DFT results

According to PBE+D3(BJ), molybdenum-site vanadium (site 3 of 3) in Mo3S4Se4W (Cm, No. 8) (16.7% V substitution) has a cell length a of 25.16 Å, a unit-cell parameter b of 3.223 Å, a cell parameter along the c axis of 5.573 Å, a mean dopant–neighbour distance over the 6 closest atoms of 2.393 Å and a per-atom volume change ΔV/V_0 of -0.924 %.

According to PBEsol, PtNiAl2 (Pmn21) has a cell length a of 4.122 Å, a unit-cell parameter b of 5.132 Å, a cell parameter along the c axis of 5.145 Å, a density ρ of 9.390 g cm⁻³, an avg. NN distance r_NN of 2.492 Å and a min. internuclear distance of 2.457 Å.

At the PBEsol level, InGa2N3 (I-4m2) (under +2% of biaxial strain in the (001) plane (on the ordered crystal's own axes)) shows a cell length a of 3.348 Å and a cell parameter along the c axis of 13.74 Å.

According to PBEsol, In substituting for Al (site 2 of 2) in GaAlN2 (P3m1) (1 in 8) has a cell length a of 3.172 Å, a cell parameter along the c axis of 10.28 Å, a mean dopant–neighbour distance over the 4 closest atoms of 2.095 Å and a per-atom volume change ΔV/V_0 of 2.590 %.